DFT results

- stack of α-In2Se3-type Ga2Se3 (fourfold side down), α-In2Se3-type Ga2Se3 (fourfold side up) and α-In2Se3-type Ga2Se3 (fourfold side down) (bottom to top) in AbBcA BaCcB CaAbC stacking, sites lettered from the bottom, anions in capitals: LDA (remark: not checked against measurements) valence band maximum relative to the vacuum above -6.116 eV, conduction band minimum relative to the vacuum above -5.427 eV
- the aqueous cleavage of the Si-O bond of Si(OSiH3)2(CH3)-OSiH3 (a cluster model of a low-k organosilicate) by NH3, 3 further explicit waters, etchant at 1 mol/L, associative path: PBE0-D3(BJ)/SMD//B3LYP-D4 (remark: this method missed its lab check) Gibbs energy barrier at 25 °C (largest rise from the reactants or any minimum reached first) 131.8 kJ/mol, log10 of the Eyring rate per bond in s⁻¹ (25 °C, 1 mol/L of etchant) -10.3
- 2H-WS2 (space group P63/mmc, #194), Ge_W: r²SCAN+rVV10 with HSE06 band edges transition level above valence band (0/-1) 0.35 eV, transition level below conduction band (0/-1) 1.23 eV, transition level above valence band (-1/-2) 0.92 eV, transition level below conduction band (-1/-2) 0.66 eV
- In-Zn-O in the amorphous phase (In:Zn at. ratio 1:1), Zn atom (bonded to 5 O; 2.76 Å from the defect) at interstitial H (charge +1; as a hydroxyl; nearest metals Zn at 2.2 Å, Zn at 2.3 Å, In at 2.4 Å, Zn at 2.8 Å and In at 2.9 Å): LAK on r²SCAN geometries (remark: such values missed their lab check; a learned potential made the glass) quadrupole coupling C_Q of ⁶⁷Zn -10.9 MHz
- α-Al2O3(0001), hydroxylated, 15.3 bridging OH groups/nm², reaction O-H* + O-InMe2* → (O)2InMe* + CH4 (later ligand exchange; following O-H* + InMe3 → O-InMe2* + CH4; the grafted In is bonded to one O and one OH of the surface), 1.37 nm² cell: ωB97M-V//r²SCAN+rVV10 (remark: not checked against measurements) reaction energy (to the separated products) -0.38 eV, reaction energy (to the adsorbed products, before desorption) -0.59 eV, desorption energy of the gaseous product 0.21 eV
- an adatom of Bi on free-standing monolayer phosphorene: HSE06 (remark: a charge is only barely stable) highest stable charge 1 e, lowest stable charge -1 e
- amorphous InGaZnO4 of low density (5.24 g/cm³), Ga atom (neighbours O at 1.80, 1.84, 1.86 and 1.88 Å; nearest metal Zn at 3.15 Å; 2.41 Å from the defect) at interstitial H (charge +1; as a hydroxyl; nearest metals Ga at 2.4 Å, In at 2.6 Å, Zn at 3.2 Å, Zn at 3.4 Å and Ga at 3.8 Å): r²SCAN ΔSCF (remark: not checked against measurements; a learned potential made the glass; the structure isn't a minimum in HSE06; without the cell's charged background, about 0.2 eV higher per unit of positive charge) core-level Ga 2p binding-energy shift (relative to its element's mean in the defect-free film) 0.35 eV
- In-Zn-O in the amorphous phase (In:Zn at. ratio 5:1), Zn atom (neighbours O at 1.93, 1.95 and 1.95 Å; H at 1.71 Å; nearest metal In at 2.92 Å; 1.71 Å from the defect) at an O vacancy holding one H (charge +1; as H on metal; the missing O was bonded to 1 In and 2 Zn; nearest metals In at 1.8 Å, Zn at 2.1 Å, Zn at 2.7 Å, In at 3.6 Å and In at 3.6 Å): r²SCAN ΔSCF (remark: not checked against measurements; a learned potential made the glass; without the cell's charged background, about 0.2 eV higher per unit of positive charge) core-level Zn 2p binding-energy shift (relative to its element's mean in the defect-free film) 0.47 eV
- an isolated pair of neutral Ni and Pb atoms, lowest electronic state found, head-on collision, by centre-of-mass energy: scalar-relativistic ωB97M-V (remark: not checked against measurements; lacks spin-orbit coupling, which matters here) distance of closest approach (at 1 eV) 1.929 Å, distance of closest approach (at 3 eV) 1.820 Å, distance of closest approach (at 10 eV) 1.632 Å, distance of closest approach (at 30 eV) 1.409 Å, distance of closest approach (at 100 eV) 1.144 Å, distance of closest approach (at 300 eV) 0.903 Å
- cubic Y2O3, O_i, charge +1, spin 1/2, about C1 symmetry: DD-PBE0 on HSE06 geometries net spin on all the O atoms 1.01 electrons, net spin on all the Y atoms -0.01 electrons
- amorphous In-Ga-Zn-O (In:Ga:Zn = 5:1:3), Zn atom (bonded to 5 O; to 4 O without the defect; 3.96 Å from the defect) at interstitial H (charge -1; as H on metal; nearest metals In at 2.0 Å, In at 2.1 Å, In at 2.3 Å, Zn at 2.8 Å and Ga at 3.4 Å): r2SCAN (remark: not checked against measurements; a learned potential made the glass; usually not the lowest form at this charge; without the cell's charged background, about 0.2 eV higher per unit of positive charge; with the core hole its sign may differ) initial-state Zn 1s binding-energy shift (relative to its element's mean in the defect-free film) -0.13 eV, initial-state Zn 1s binding-energy shift (relative to the same atom without the defect) -0.15 eV
- the gas-phase dissociative ionization e⁻ + SiMe3(iPr) → SiMe2(iPr)⁺ + CH3 + 2 e⁻: r²SCAN-D4//ωB97X-D3(BJ) (remark: not checked against measurements) thermochemical threshold energy at 0 K 9.79 eV